Simulation summary

WC run on Mo1 Nb2 S4 Se4 Ta1, sheet (remark: doubtful: it includes the strain energy of another functional's geometry) finished: enthalpy of mixing from the two-dimensional end members NbMoS2Se2 and NbTaS2Se2 of the same structure type = 3.085 meV/atom